DFT results

* perovskite RhSrO3 (space group Pnma): r²SCAN largest atomic magnetic moment 0.50 Bohr magnetons, Js 0.19 T, magnitude of the spin polarisation of the Fermi-level density of states 100 %, ferromagnetic stabilization energy relative to the lowest competing magnetic order 27 meV per magnetic atom
* Ag2Ni2Mn3FePd2(PO4)6 (space group C2): r2SCAN+U largest atomic magnetic moment 4.32 Bohr magnetons, Js 0.00 T, ferromagnetic stabilization energy relative to the lowest competing magnetic order -2 meV per magnetic atom